Calculated properties

Crystal & System & Method & Remark & Result \\
\hline
clean TiN(100) & Mo(CO)6 adsorbed on a full inhibitor layer of butyltrihydroxysilane (bound by Si(nBu)(OH)3 → SiC4H11O3* + ½ H2; 5.6 per nm²), less one molecule per cell,, cell footprint 1.78 nm² & optB88-vdW//r²SCAN+rVV10 & not checked against measurements; its electronic state is in doubt & molecular adsorption energy (negative if bound) -0.80 eV \\
Si(100)-(2×1), with one H on each dimer atom, carrying the product of Mo(PhEt)2 → Mo(PhEt)* + PhEt (with further changes of bonds) & H2 adsorbed, cell footprint 1.18 nm² & transition-state theory on HSE06-D3(BJ)//r²SCAN+rVV10 & not checked against measurements; the precursor's own reaction is doubtful & base-10 logarithm of the rate constant for desorption of the intact molecule in s⁻¹ at 450 °C 13.1 \\
wurtzite CoO(0001) with 5.7 bridging OH per nm² (a model of cobalt's native oxide) & reaction MoO2Cl2 → MoO2Cl* + Cl* at a full inhibitor layer of butylphosphonic acid (bound by BuPO3H2 → PC4H10O3* + H*; 2.8 per nm²), less one molecule per cell,, 1.40 nm² cell, gas at 10 Pa & transition-state theory on r²SCAN+rVV10 & not checked against measurements; the inhibitors move aside, over an unknown barrier; the product can fall back, so it assumes a further step that takes 1 s; with estimated vibrations & log10 of the net turnover frequency in s⁻¹ at 250 °C, neglecting competing reactions 1.8; log10 of the net turnover frequency in s⁻¹ at 400 °C, neglecting competing reactions 1.6; log10 of the net turnover frequency in s⁻¹ at 550 °C, neglecting competing reactions 0.7 \\
a-SiO$_{2}$ with an OH site density of 4.1 sites/nm² & GaCl3 adsorbed on a full inhibitor layer of (dimethylamino)trimethylsilane (bound by SiMe3(NMe2) + H* → SiC3H9* + C2H7N; 2.8 per nm²), less one molecule per cell,, in-plane cell area 1.45 nm², pressure of the gas 10 Pa & transition-state theory on rev-vdW-DF2//r²SCAN+rVV10 & not checked against measurements; one patch of a glass that a learned potential made; the slab has a lower form; with estimated vibrations & log10 θ$_{eq}$ of the intact molecule at 250 °C, neglecting reactions -5.1 \\
surface-hydroxylated ($\bar{1}$11)-oriented monoclinic HfO$_{2}$ carrying 2.3 terminally bound and 2.3 bridged OH per nm² & butanethiol adsorbed, in-plane cell area 1.31 nm², pressure of the gas 10 Pa & transition-state theory on ωB97M-V//r²SCAN+rVV10 & not checked against measurements & log10 θ$_{eq}$ of the intact molecule at 250 °C, neglecting reactions -2.4 \\
bare Ru(0001) & reaction C11H19O2* + H2O → Hthd + OH* at a full inhibitor layer of 2,2,6,6-tetramethyl-3,5-heptanedione (enol) (bound by Hthd → C11H19O2* + ½ H2; 1.9 per nm²), 1.57 nm² cell, gas at 10 Pa & transition-state theory on optB88-vdW//r²SCAN+rVV10 & r2SCAN+rVV10 missed its lab check on layers' densities and losses; the reference surface relaxed to a lower form & Arrhenius parameter E$_{a}$ for the rate constant from the adsorbed state at 250 °C 0.51 eV; base-10 logarithm of the unimolecular rate constant from the adsorbed state in s⁻¹ at 250 °C 8.5; log10 of the backward rate constant (s⁻¹) at 250 °C 12.5; −k$_{B}$ d ln k$_{des}$/d(1/T) of the gaseous product at 250 °C 1.26 eV; common logarithm of k$_{des}$ in s⁻¹ for the volatile product at 250 °C 9.0; base-10 logarithm of the reactive sticking coefficient, 250 °C -1.0 \\
a-Si$_{3}$N$_{4}$ surface bearing 4.3 NH$_{2}$ groups and 4.3 NH groups per nm² & H2O adsorbed on a full inhibitor layer of butyltrihydroxysilane (bound by Si(nBu)(OH)3 + NH2* → SiC4H11O3* + NH3; 3.4 per nm²), cell footprint 1.16 nm² & optB88-vdW//r²SCAN+rVV10 & r2SCAN+rVV10 missed its lab check on layers' densities and losses; one patch of a glass that a learned potential made; the slab has a lower form & molecular adsorption energy (negative if bound) -0.55 eV \\
clean (110) surface of molybdenum & reaction MoF6 → MoF5* + F* at a full inhibitor layer of butanal (bound by butanal → C4H7O* + ½ H2; 5.9 per nm²), less one molecule per cell,, cell footprint 1.54 nm² & rev-vdW-DF2//r²SCAN+rVV10 & not checked against measurements; other bonds change too; the inhibitors move aside, over an unknown barrier; the top may be a constrained point on the way into the layer & E$_{TS}$ relative to the separated reactants -0.78 eV; E$_{TS}$(inhibited) − E$_{TS}$(uninhibited), each at its best site 1.76 eV \\
clean (0001) surface of cobalt & reaction CoCp2 → Co(C5H5)* + C5H5* (CoCp2 = bis(cyclopentadienyl)cobalt) at a full inhibitor layer of butanethiol (bound by BuSH → C4H9S* + ½ H2; 6.1 per nm²), in-plane cell area 1.47 nm², pressure of the gas 10 Pa & transition-state theory on r²SCAN+rVV10 & not checked against measurements; a surface atom is drawn up, over an unknown barrier; from a constrained structure, not a true saddle; the final products' energy is unknown; with estimated vibrations & log10 of the net turnover frequency in s⁻¹ at 150 °C, neglecting competing reactions -48.6; log10 of the net turnover frequency in s⁻¹ at 250 °C, neglecting competing reactions -39.5; log10 of the net turnover frequency in s⁻¹ at 350 °C, neglecting competing reactions -33.4 \\
clean (110) surface of tungsten & reaction Hf(MeCp)2Me(OMe) → C14H19HfO* + H* (by C-H scission; Hf(MeCp)2Me(OMe) = methoxo(methyl)bis(methylcyclopentadienyl)hafnium) at a full inhibitor layer of aniline (bound by aniline → C6H6N* + ½ H2; 2.7 per nm²), in-plane cell area 1.48 nm², pressure of the gas 10 Pa & transition-state theory on rev-vdW-DF2//r²SCAN+rVV10 & not checked against measurements; with estimated vibrations & Arrhenius parameter E$_{a}$ for the rate constant from the adsorbed state at 250 °C 0.74 eV; base-10 logarithm of the unimolecular rate constant from the adsorbed state in s⁻¹ at 250 °C 3.5; log10 of the backward rate constant (s⁻¹) at 250 °C 4.8; base-10 logarithm of the reactive sticking coefficient, 250 °C -8.1 \\
a-MoO$_{3}$ with 4.1 OH/nm² (Mo native oxide model) & reaction O-H* + Ru(EtCp)2 → O-Ru(EtCp)* + EtCpH (Ru(EtCp)2 = bis(ethylcyclopentadienyl)ruthenium) at a full inhibitor layer of (dimethylamino)trimethylsilane (bound by SiMe3(NMe2) + H* → SiC3H9* + C2H7N; 2.7 per nm²), less one molecule per cell,, cell footprint 1.46 nm² & optB88-vdW//r²SCAN+rVV10 & not checked against measurements; a lower path may exist; from a constrained structure, not a true saddle; one patch of a glass that a learned potential made & E$_{TS}$ relative to the separated reactants 0.78 eV; E$_{a}$ from the adsorbed state 2.30 eV; E$_{TS}$(inhibited) − E$_{TS}$(uninhibited), each at its best site 1.15 eV \\
clean (111) surface of copper & reaction [C6H5N]H* + AlEt3 → [C6H5N]AlEt2* + C2H6 (AlEt3 = triethylaluminium) at a full inhibitor layer of aniline (bound by aniline → C6H6N* + ½ H2; 5.4 per nm²), in-plane cell area 1.48 nm², pressure of the gas 10 Pa & transition-state theory on rev-vdW-DF2//r²SCAN+rVV10 & not checked against measurements; a lower path may exist; from a constrained structure, not a true saddle; the final products' energy is unknown; with estimated vibrations & log10 of the net turnover frequency in s⁻¹ at 150 °C, neglecting competing reactions -59.4; log10 of the net turnover frequency in s⁻¹ at 250 °C, neglecting competing reactions -48.4; log10 of the net turnover frequency in s⁻¹ at 350 °C, neglecting competing reactions -40.9 \\
disordered RuO2 layer on Ru(0001), with 3.8 OH per nm² (a model of ruthenium's native oxide), carrying the product of O-H* + MoOCl4 → O-MoOCl3* + HCl & reaction MoOCl3* + H2 → MoHCl3(OH)*, in-plane cell area 1.57 nm², pressure of the gas 10 Pa & transition-state theory on rev-vdW-DF2//r²SCAN+rVV10 & not checked against measurements; its electronic state is in doubt; one patch of a glass that a learned potential made; with estimated vibrations & base-10 logarithm of the unimolecular rate constant from the adsorbed state in s⁻¹ at 250 °C -0.5 \\
a-Al$_{2}$O$_{3}$ with an OH site density of 7.2 sites/nm² & reaction O-H* + AlMe2(OiPr) → O-AlMe2* + iPrOH (AlMe2(OiPr) = isopropoxodimethylaluminium) at a full inhibitor layer of aniline (bound by aniline + OH* → C6H6N* + H2O; 4.5 per nm²), less one molecule per cell,, cell footprint 1.11 nm² & r²SCAN+rVV10 & not checked against measurements; one patch of a glass that a learned potential made; the slab has a lower form; the top may be a constrained point on the way into the layer & E$_{TS}$ relative to the separated reactants 0.10 eV; E$_{TS}$(inhibited) − E$_{TS}$(uninhibited), each at its best site 2.52 eV \\
amorphous TiO2 with 4.1 OH per nm², carrying the product of O-H* + RuCp2 → O-Ru(C5H5)* + CpH & reaction Ru(C5H5)* + H2 → RuH(C5H5)* + H* (with that H on an atom that held the fragment), 1.46 nm² cell, gas at 10 Pa & transition-state theory on optB88-vdW//r²SCAN+rVV10 & not checked against measurements; a lower path may exist; one patch of a glass that a learned potential made; the path runs on past a lower product & log10 of the backward rate constant (s⁻¹) at 250 °C 9.9 \\
clean TiSi$_{2}$(001) with the C54 structure & reaction C2H5O* + H2O → EtOH + OH* at a full inhibitor layer of ethanol (bound by EtOH → C2H5O* + H*; 5.1 per nm²), cell footprint 1.57 nm² & optB88-vdW//r²SCAN+rVV10 & r2SCAN+rVV10 missed its lab check on layers' densities and losses; a barrierless path may exist; the reference surface relaxed to a lower form; the saddle may be that of another motion; the slab has a lower form; the surface rearranged as it relaxed & E$_{a}$ from the adsorbed state 0.19 eV; E$_{TS}$ relative to the separated reactants -0.25 eV \\
model native oxide of W: a-WO$_{3}$, 4.1 OH nm⁻² & reaction O-[C6H11]* + Ru(EtCp)2 → O-Ru(EtCp)* + [C6H11]EtCp (Ru(EtCp)2 = bis(ethylcyclopentadienyl)ruthenium) at a full inhibitor layer of 3-hexyne (bound by hexyne + H* → C6H11*; 2.7 per nm²), less one molecule per cell,, in-plane cell area 1.46 nm², pressure of the gas 10 Pa & transition-state theory on HSE06-D3(BJ)//r²SCAN+rVV10 & not checked against measurements; from a constrained structure, not a true saddle; one patch of a glass that a learned potential made; with estimated vibrations & base-10 logarithm of the unimolecular rate constant from the adsorbed state in s⁻¹ at 250 °C -41.3 \\
clean (111) surface of rhodium & reaction MoO2Cl2 → MoO2Cl* + Cl*, in-plane cell area 0.99 nm², pressure of the gas 10 Pa & transition-state theory on rev-vdW-DF2//r²SCAN+rVV10 & this method missed its lab check on sticking probabilities; an upper limit; its electronic state is in doubt; no saddle was found; r2SCAN+rVV10's magnetism here may be an artefact & log10 of the net turnover frequency in s⁻¹ at 150 °C, neglecting competing reactions 4.3; log10 of the net turnover frequency in s⁻¹ at 250 °C, neglecting competing reactions 4.2; log10 of the net turnover frequency in s⁻¹ at 350 °C, neglecting competing reactions 4.2; log10 of the net turnover frequency in s⁻¹ at 450 °C, neglecting competing reactions 3.9 \\
Si0.5Ge0.5(100)-(2×1), with one H on each dimer atom versus amorphous SiO2 with 4.1 OH per nm² & initial uptake of RuO4 with no inhibitor, precursor at 10 Pa & transition-state theory on r²SCAN+rVV10 (no better than guessing on published processes) & this method missed its lab check on sticking probabilities; first steps on ideal surfaces, not a film's selectivity; one patch of a glass that a learned potential made; the limits are for a further step that takes 1 s or no time; the slab has a lower form; this approach missed its lab check on selectivity & lower bound on log10 of the ratio of the uptake rate on H-terminated SiGe to that on SiO$_{2}$ at 150 °C 11.2; lower bound on log10 of the ratio of the uptake rate on H-terminated SiGe to that on SiO$_{2}$ at 250 °C 9.5; lower bound on log10 of the ratio of the uptake rate on H-terminated SiGe to that on SiO$_{2}$ at 350 °C 8.3; high end of the range of log10 uptake rate ratios for H-capped SiGe over SiO$_{2}$ at 150 °C 23.2; high end of the range of log10 uptake rate ratios for H-capped SiGe over SiO$_{2}$ at 250 °C 21.6; high end of the range of log10 uptake rate ratios for H-capped SiGe over SiO$_{2}$ at 350 °C 20.3 \\
hydroxylated monoclinic ZrO$_{2}$($\bar{1}$11) with 4.5 bridging OH nm⁻² & bis(acetylacetonato)dicarbonylruthenium adsorbed, in-plane cell area 1.33 nm², pressure of the gas 10 Pa & transition-state theory on rev-vdW-DF2//r²SCAN+rVV10 & not checked against measurements; crowded by its periodic images; includes a rearrangement of the surface; the adsorbed molecule has a nearly broken bond & log10 θ$_{eq}$ of the intact molecule at 250 °C, neglecting reactions -2.4 \\